First-principles data

We ran PBE on TaTi3C4 (tantalum titanium carbide) (C2/m, monoclinic) and found that its mean density of states in a window of roughly ±0.4 eV centred on EF is 0.228 states/eV per atom.
We ran rSCAN on the point defect Rh_Sc^× in perovskite-type ScRh3B (supercell size: 40 atoms) (remark: doubtful) and found that its mean density of states in a window of roughly ±0.4 eV centred on EF is 0.770 states/eV per atom.
We ran BLYP on the point defect V_Ge^× in Sr2Ni2SiGe (Pmm2, orthorhombic) (supercell size: 24 atoms) and found that its mean density of states in a window of roughly ±0.4 eV centred on EF is 0.727 states/eV per atom.
We ran r2SCAN+D3(BJ) on the point defect Sn_i^× in TaSnSe4 (tantalum tin selenide) (P-3m1, trigonal) (supercell size: 24 atoms) and found that its mean density of states in a window of roughly ±0.4 eV centred on EF is 0.272 states/eV per atom.
We ran LDA on the point defect V_Ti^× (3-fold site) in Ti8C5 (titanium carbide) (R-3m, rhombohedral) (supercell size: 26 atoms) and found that its mean density of states in a window of roughly ±0.4 eV centred on EF is 0.631 states/eV per atom.
When the point defect V_S^× (next to 2 Sn and 1 Ti) in TiSn3S4Te4 (R3m, rhombohedral) (supercell size: 24 atoms) is calculated with PBEsol, the mean density of states in a window of roughly ±0.4 eV centred on EF is 0.362 states/eV per atom.
We ran PBE on Cu4SbAs (P4mm, tetragonal) and found that its mean density of states in a window of roughly ±0.4 eV centred on EF is 0.291 states/eV per atom.
When HfTaB2 (hafnium tantalum boride) (P4/mmm, tetragonal) is calculated with TPSS, the mean density of states in a window of roughly ±0.4 eV centred on EF is 0.335 states/eV per atom.
When the point defect V_Ta^× (site 2 of 2) in Ta2TiMoS8 (tantalum titanium molybdenum sulfide) (Pmm2, orthorhombic) (supercell size: 24 atoms) is calculated with r2SCAN+D3(BJ), the mean density of states in a window of roughly ±0.4 eV centred on EF is 0.552 states/eV per atom.
We ran r2SCAN on the point defect Bi_Ti (site 2 of 2) in HfTi2VO8 (hafnium titanium vanadium oxide) (Cmm2, orthorhombic) (substitution level 1/4) and found that its mean density of states in a window of roughly ±0.4 eV centred on EF is 0.060 states/eV per atom, its DOS spin polarization near EF is 73.51 %, its net spin magnetic moment per cell is 1 Bohr magnetons and its largest atomic spin magnetic moment is 0.672 Bohr magnetons.
When the point defect Cl_Se in a sheet of NbWS3Se (dopant: Cl, 16.7%) is calculated with GFN1-xTB (tight binding), the mean density of states in a window of roughly ±0.4 eV centred on EF is 0.481 states/eV per atom.
We ran SCAN on BaFe2PAs (I4mm, tetragonal) and found that its mean density of states in a window of roughly ±0.4 eV centred on EF is 0.641 states/eV per atom.
We ran PBE on the point defect Sn_Al in Ga2AlN2As (P3m1, trigonal) (substitution level 1/4) and found that its mean density of states in a window of roughly ±0.4 eV centred on EF is 0.174 states/eV per atom.
When a neutral Ga-on-S antisite (site 2 of 4) in AlIn3Ga2Te4S4 (Pm) (28-atom cell) is calculated with PBE, the mean density of states in a window of roughly ±0.4 eV centred on EF is 0.263 states/eV per atom.
When the point defect Pt_Pd^× in Ir2PtPdSi4 (iridium platinum palladium silicide) (Pm, monoclinic) (supercell size: 32 atoms) is calculated with PBEsol, the mean density of states in a window of roughly ±0.4 eV centred on EF is 0.168 states/eV per atom.
We ran PBEsol on a neutral C interstitial in Nb2CN (Pmmn) (32-atom cell) and found that its mean density of states in a window of roughly ±0.4 eV centred on EF is 0.388 states/eV per atom.